Calculated properties

gas-phase ion-pair formation e⁻ + SiMe3(dmp) → SiMe2(dmp)⁺ + CH3⁻ + e⁻, dmp: 3-dimethylaminopropyl; ωB97M-V//ωB97X-D3(BJ) (remark: not checked against measurements); Eth (thermochemical, 0 K) 7.43 eV
GdScO3 perovskite, (001)-oriented film under -2% biaxial strain, space group P21/m, pseudocubic setting with a ≤ b; LDA (remark: not checked against measurements); a-axis lattice constant 3.826 Å; cell length b 3.826 Å; cell parameter along the c axis 3.981 Å; volume per formula unit 58.19 Å³; average cation–anion–cation bond angle between linked octahedra 141.1 °; maximum deviation of the cell angles from 90° 3.0 °
MoSi2 (I4/mmm), suspended 0.56 nm diameter [100]-oriented nanowire, Mo2Si4 per period, 6 atoms in total; r²SCAN (remark: partly reconstructed from the ideal cut); average bond length change upon relaxation from the ideal cut 0.4 %; greatest width of the nanowire between atomic centres 4.8 Å
splitting of chemisorbed CH3NH into adsorbed CH2NH and a hydrogen adatom on Si-terminated WSi2(112) with the tetragonal structure; r2SCAN+rVV10//rev-vdW-DF2 (remark: the same calculation in rev-vdW-DF2 missed its lab check); ETS − EIS, with the adsorbed reactant as initial state 1.28 eV
bare Si(100), with buckled dimers (p(2×2)), N atom (bonded to 2 C and Zr, and to Si of the surface; one of 2 alike) of intact adsorbed ZrCp(NMe2)3, coverage 0.85 per nm²; PBEsol ΔSCF on r2SCAN+rVV10 geometries (remark: its lab check passed, but had no case like this; partly dissociated, with a bond stretched by over 18%); N 1s core-level binding energy (CLBE, from the surface's pre-adsorption vacuum level, aligned to one measured peak) 404.39 eV
ZrO2, polar orthorhombic phase (Pca21), (111) film, +2% biaxial strain, single domain, axis 1 = long axis, axis 3 ∥ P (fluorite reference); GGA-PBEsol (remark: not checked against measurements); substrate-clamped piezoelectric constant d33,f in the out-of-plane direction -0.85 pm/V
gaseous SiH(NHtBu)2, name: bis(tert-butylamido)hydridosilicon; binary-encounter-Bethe (BEB) theory on Hartree-Fock orbitals with an ωB97M-V threshold (remark: not checked against measurements); total cross section for ionization by electron impact at 50 eV 27.2 Å²; total cross section for ionization by electron impact at 70 eV 28.9 Å²; total cross section for ionization by electron impact at 100 eV 28.1 Å²; total cross section for ionization by electron impact at 200 eV 22.3 Å²; total cross section for ionization by electron impact at 500 eV 13.0 Å²; total cross section for ionization by electron impact at 1000 eV 7.86 Å²
the reaction Ta(N(CH3)2)5(NH2)* → Ta(N(CH3)2)4(NH2)* + N(CH3)2* on N-terminated ε-TaN(10-11); RPBE//rev-vdW-DF2 (remark: this method puts whole depositions too far uphill); ΔEr (each adsorbed species calculated separately) -2.84 eV
α-quartz O2Si, vacancy-As pair (V_O–As_Si), net magnetization 0 μB (q = +1), 1 μB (q = 0), metastable geometry for q = +1; HISS (remark: this method missed its lab check); charge-state transition level (+/0) referenced to the VBM 5.33 eV; charge-state transition level (+/0) under the CBM 3.64 eV
the reaction SiO* → O* + Si* on Ru(0001) precovered with 15.7 Si per nm², 1.02 nm² cell; r2SCAN+rVV10//rev-vdW-DF2 (remark: the same calculation in rev-vdW-DF2 missed its lab check on clean surfaces' barriers; the layer is metastable; a lower path, on which other bonds change too, may exist; no saddle was found on the path); barrier along the proposed path, relative to the adsorbed reactant 0.83 eV; height of the proposed path's energy maximum above the individually adsorbed products 0.75 eV; Ea,app along the proposed path (gas-phase reactant as reference) -2.46 eV; shift in the gas-referenced energy maximum of the proposed path relative to the clean surface 0.11 eV
CH3C(O)CHCHCHC on the (211) surface of rhodium; r2SCAN+rVV10//rev-vdW-DF2 (remark: the same calculation in rev-vdW-DF2 missed its lab check; the slab's lower magnetic state isn't used); E_form (ref. CH4(g), H2O(g), H2(g)) 5.00 eV
bixbyite In2O3(111) slab with 6.8 H adatoms per nm² on its originally bare surface, removal of one surface atom as H2O(g), surface unit cell of 1.78 nm²; HSE06//r2SCAN+rVV10 (remark: not checked against measurements; a rebuilt layer, which a real surface needn't reach; an upper bound; electrons probably enter the slab's conduction band, so it's sensitive to the cell and method; its electronic state is in doubt); ΔE_rem (minimum over sites found, any ligands supplied by the surface) 0.96 eV